{"compound": "S5SeSn3", "space_group": "R3", "system": "under uniaxial strain of -1.5% in the [11-20] direction", "method": "r2SCAN+D3(BJ)", "calculated minimum direct band gap [eV]": 1.632}
{"compound": "chalcopyrite silver indium sulfide", "method": "mTASK", "calculated band-gap energy [eV]": 1.71, "measured": "band gap 1.87 eV (chalcopyrite, direct)"}
{"compound": "Cd5STe4", "space_group": "Imm2", "method": "DSH", "calculated band-gap energy [eV]": 1.61}
{"compound": "As2MgO6", "space_group": "P-31m", "method": "SCAN0", "calculated minimum direct band gap [eV]": 6.392}
{"compound": "ordered BaZn0.5Cd0.5Sn", "space_group": "C2/m", "method": "HSE", "remark": "doubtful: the cell and its end members may not have kept one structure", "ΔH_mix relative to BaZnSn (P63/mmc) and BaCdSn (P63/mmc) [meV per atom]": 4.054}
{"compound": "Bi3Pt4SbSc4", "space_group": "P-43m", "method": "GGA-PBEsol", "enthalpy of formation [eV atom⁻¹]": -1.02}
{"compound": "Ta2V4C3", "space_group": "P3m1", "method": "GGA-PBEsol", "remark": "doubtful", "ρ_ph(300 K) in the ab plane [μΩ cm]": 33.30, "c-axis electron-phonon resistivity at 300 K [μΩ cm]": 40.69, "electron-phonon coupling constant λ": 0.164, "electron mean free path at 300 K [nm]": 10.94}
{"compound": "CsAg2RhF6", "space_group": "R-3", "system": "-0.8% uniaxial strain along [11-20]", "method": "r²SCAN", "E(ε) − E(0) [meV per atom]": 0.100, "stress along the uniaxial loading direction (positive for tension) [GPa]": -0.221}
{"compound": "Mg2Zn2S3Te", "space_group": "Amm2", "system": "-2.4% uniaxial strain along [010]", "method": "HSE", "calculated band-gap energy [eV]": 2.03}
{"compound": "MoGeO2", "space_group": "C2/m", "system": "on the lattice of MoSnO2", "method": "rVV10", "net spin moment [Bohr magnetons per atom]": 0.00}
{"compound": "InMgN2V4", "space_group": "P-6m2", "method": "PET-MAD-S 1.6 (machine-learned potential)", "lowest optical phonon frequency at Γ (imaginary shown as negative) [cm-1]": 70.32}
{"compound": "Cu3Ti-type Cu3Sn", "method": "HISS", "lowest optical phonon frequency at Γ (imaginary shown as negative) [cm-1]": 93.78}
{"compound": "Mg2TeS", "space_group": "Cm", "method": "GGA-PBEsol", "highest phonon frequency at q = 0 for the cell used in the calculation [cm-1]": 327.6, "ΔH_mix relative to MgTe (P63mc) and MgS (P63mc) [meV per atom]": 47.58}
{"compound": "GaO12Sc6Y", "space_group": "R-3", "method": "GGA-PBEsol", "remark": "doubtful", "hole effective mass (harmonic mean over directions) [mₑ]": 2.767}
{"compound": "Se6SnTaTi", "space_group": "P3m1", "system": "(10-10)-plane biaxial strain: -2%", "method": "rVV10", "calculated band-gap energy [eV]": 0.00}
{"compound": "Ge3HfMg2O10", "space_group": "Cm", "method": "GGA-PBEsol", "hole effective mass (harmonic mean over directions) [mₑ]": 2.432, "modulus of rigidity (Hill average) [GPa]": 72.20, "Young's modulus (Voigt–Reuss–Hill average) [GPa]": 188.7, "highest phonon frequency at q = 0 for the cell used in the calculation [cm-1]": 800.6, "ΔH_mix relative to MgGe2O5 (Cmcm) and MgHf2O5 (Cmcm) [meV per atom]": 27.81, "Poisson's ratio from the Hill-averaged bulk and shear moduli": 0.307}